Calculated properties

Q: What does r²SCAN, for the best-conducting or the mean polarisation give for tetragonal BaAu3Ga (P4/nmm) (remark: above a zero of ε1 at 1.82 eV that is too damped to count)?
A: The lowest plasmon energy for the electric field along the most conductive direction or averaged over directions is 10.33 eV.

Task: estimate the r²SCAN, for the best-conducting or the mean polarisation result for tetragonal Mg3Cd (I4/mmm).
Answer: lowest plasmon energy for the electric field along the most conductive direction or averaged over directions 10.49 eV